Computed values

Compound & Case & Theory & Remark & Ground-state Bader charge of Rh [e] & Rh Bader charge (core-hole state, incl. hole charge) [e] \\
\hline
bare Rh(111) surface & surface Rh atom (bonded to 9 Rh, and to 2 C of the adsorbate; 0.2 Å above the adsorbate-free surface's top heavy atom) beside reacted thiophene (rearranged), surface coverage 1.01 nm⁻² & r2SCAN on r2SCAN+rVV10 geometries & other products may be lower & 0.07 & -0.05 \\